Calculated properties

At the PET-OMat-S (machine-learned potential) level, Ir2NbVO8 (space group Pmmm) shows a lowest optical phonon at the zone centre (negative if imaginary) of -48.78 cm⁻¹.